Computed values

With PET-MAD-S 1.6 (machine-learned potential), we obtain for a (100) slab of lead(IV) sulfide in I4/mcm (9.1 Å film) a γ_surf of 0.4 J m-2.
Calculations on a (010) slab of Ti2TaMo3 in Cmmm (4.6 Å film) with DFT (PBEsol) yield a γ_surf of 2.6 J m-2.
Calculations on a (001) slab of SnGe2O6 in C2/c (10.6 Å film) with MACE-MPA-0 (machine-learned potential) yield a γ_surf of 1.2 J m-2.
With PET-OMat-S (machine-learned potential), we obtain for a (11-20) slab of InGaAlP3 in P3m1 (6.0 Å film) a γ_surf of 0.7 J m-2.
With r2SCAN+D3(BJ)-ATM, we obtain for a (110) slab of TiWGe2Si2 in F222 (4.1 Å film) a γ_surf of 2.0 J m-2.
With DFT (PBE), we obtain for a (11-20) slab of MgPbSSe in R3m (6.1 Å film) a γ_surf of 0.5 J m-2.
Calculations on a (100) slab of rutile (titanium dioxide) (6.9 Å film) with DFT (PBEsol) yield a γ_surf of 0.9 J m-2. When TiO2 (rutile, P42/mnm) is measured, the mean surface energy is 2.2 J/m² (surface enthalpy).
Calculations on a (001) slab of bcc iron in Im-3m (11.3 Å film) with r2SCAN meta-GGA (remark: doubtful: it includes the strain energy of another functional's geometry) yield a γ_surf of 2.3 J m-2. When Fe (δ, Im-3m) is measured, the mean surface energy is 2.08 J/m² (polycrystal).
Calculations on a (010) slab of BeHgZnTe3 in Cm (6.4 Å film) with PET-OMAD-S (machine-learned potential) yield a γ_surf of 0.3 J m-2.
Calculations on a (100) slab of ThRhSi3 in I4mm (6.4 Å film) with PET-MAD-S 1.6 (machine-learned potential) yield a γ_surf of 1.3 J m-2.
With DFT (PBEsol), we obtain for a (100) slab of ZrCuSi2 in P4/nmm (7.3 Å film) a γ_surf of 2.1 J m-2.
With PET-OMat-S (machine-learned potential), we obtain for the (11-20) surface of TiN in P-6m2 (7.2 Å film) a γ_surf of 2.1 J m-2.
With Stillinger-Weber (force field), we obtain for a (11-20) slab of Zn5S3Se2 in R3m (7.9 Å film) a γ_surf of 1.1 J m-2.
Calculations on a (11-20) slab of MgBeO2 in P3m1 (7.5 Å film) with DFT (PBE) (remark: doubtful: it includes the strain energy of another functional's geometry) yield a γ_surf of 0.6 J m-2.
Calculations on a (110) slab of zinc blende boron phosphide in F-43m (14.4 Å film) with r2SCAN meta-GGA (remark: doubtful: it includes the strain energy of another functional's geometry) yield a γ_surf of 2.1 J m-2.
Calculations on a (110) slab of YAuPb in F-43m (14.3 Å film) with revPBE (remark: doubtful: it includes the strain energy of another functional's geometry) yield a γ_surf of 0.9 J m-2.
Calculations on a (110) slab of YScN2 in P4/mmm (9.4 Å film) with DFT-LDA (remark: doubtful: it includes the strain energy of another functional's geometry) yield a γ_surf of 1.2 J m-2.
With optB88-vdW, we obtain for a (110) slab of alpha-tungsten disilicide (4.5 Å film) (remark: doubtful: it includes the strain energy of another functional's geometry) a γ_surf of 2.3 J m-2.
Calculations on a (001) slab of B20 ruthenium monosilicide (7.1 Å film) with DFT-LDA (remark: doubtful: it includes the strain energy of another functional's geometry) yield a γ_surf of 2.6 J m-2.
Calculations on a (0001) slab of epsilon-lutetium sulfide (6.0 Å film) with DFT (PBEsol) yield a γ_surf of 1.0 J m-2.
With DFT-LDA, we obtain for a (11-20) slab of ScGa3C3 in P-6m2 (3.4 Å film) (remark: doubtful: it includes the strain energy of another functional's geometry) a γ_surf of 0.7 J m-2.
Calculations on a (100) slab of Ga2NAs in Pmn21 (3.6 Å film) with PBEsol+D3(BJ) (remark: doubtful: it includes the strain energy of another functional's geometry) yield a γ_surf of 0.9 J m-2.
Calculations on a (110) slab of ruthenium dioxide in Pa-3 (6.8 Å film) with DFT (PBEsol) yield a γ_surf of 1.9 J m-2.
Calculations on a (010) slab of ZrTiSi4 in Pmmn (3.6 Å film) with DFT-LDA yield a γ_surf of 1.9 J m-2.
With DFT-LDA, we obtain for a (001) slab of Fe2Ni3 in Immm (12.6 Å film) (remark: doubtful: it includes the strain energy of another functional's geometry) a γ_surf of 3.2 J m-2.
Calculations on the (0001) surface of C40 TaSi2 in P6422 (10.9 Å film) with DFT (PBEsol) yield a γ_surf of 2.6 J m-2.
Calculations on a (100) slab of LaPdRuSn2 in I-4m2 (8.9 Å film) with DFT (PBE) yield a γ_surf of 0.9 J m-2.
Calculations on a (010) slab of CdZn3S4 in Amm2 (4.7 Å film) with DFT-LDA (remark: doubtful: it includes the strain energy of another functional's geometry) yield a γ_surf of 1.7 J m-2.
Calculations on a (11-20) slab of zinc silicon nitride in P3m1 (7.7 Å film) with DFT (PBE) yield a γ_surf of 1.0 J m-2.
With r2SCAN+rVV10, we obtain for the (001) surface of NiAl5 in P2/m (6.5 Å film) (remark: doubtful: it includes the strain energy of another functional's geometry) a γ_surf of 1.1 J m-2.
Calculations on the (100) surface of TiSi in Cmmm (14.5 Å film) with RPBE (remark: doubtful: it includes the strain energy of another functional's geometry) yield a γ_surf of 1.4 J m-2.
With optB88-vdW, we obtain for a (111) slab of W3Ni in Pm-3m (6.7 Å film) (remark: doubtful: it includes the strain energy of another functional's geometry) a γ_surf of 2.9 J m-2.